Calculated properties

According to EV93, the (100) surface of MgHg2Se3 (space group Imm2) (10.8 Å film) has an electron affinity of 3.99 eV.
According to HSE06 hybrid DFT, a (112̄0)-oriented trigonal Al₂BP₂As surface (space group P3m1) (film 7.4 angstroms in thickness) has an electron affinity of 4.20 eV.
According to r2SCAN meta-GGA, the (100) surface of AgZnVO4 (space group I-4) (7.6 Å film) has an electron affinity of 4.63 eV.
According to HSE03, a (010)-oriented surface of monoclinic Rb₄IrO₄ (rubidium iridium oxide) (space group C2/m) (film 12.9 angstroms in thickness) has an electron affinity of 2.32 eV.